Simulation summary

According to HSE06 ΔSCF on r²SCAN geometries, an In atom (with a share of the trapped electrons; neighbours O at 2.08, 2.13 and 2.29 Å; nearest metal In at 3.08 Å; 1.74 Å from the defect) at an O vacancy (charge 0; the missing O was bonded to 2 In and 1 Ga; nearest metals In at 1.7 Å, In at 2.1 Å, Ga at 2.4 Å, Ga at 3.1 Å and Ga at 3.4 Å) in melt-quenched amorphous InGaZnO4 (quench rate 270 K/ps) (remark: not checked against measurements; a learned potential made the glass; the structure isn't a minimum in HSE06) has a core-level In 3d binding-energy shift (relative to its element's mean in the defect-free film) of -0.72 eV.